Simulation summary

When Fe2MnNi4Pt (Amm2, No. 38) is calculated with r2SCAN meta-GGA, the mean distance from Fe to its 12 nearest neighbours is 2.566 Å. When a two-dimensional (2D) nanosheet of Ga4S2SeTe is calculated with GGA-PBEsol (remark: doubtful), the ionization potential is 5.57 eV. When C7Nb2Ta4Ti (Cm, No. 8) is calculated with GGA-PBEsol, the density of states within about 0.4 eV of the Fermi level is 0.343 states/eV per atom. When the (100) surface of Hf2Ir (I4/mmm) (4.9 Å film) is calculated with GGA-PBEsol, the density of states within about 0.2 eV of the Fermi level is 1.112 states/eV per atom.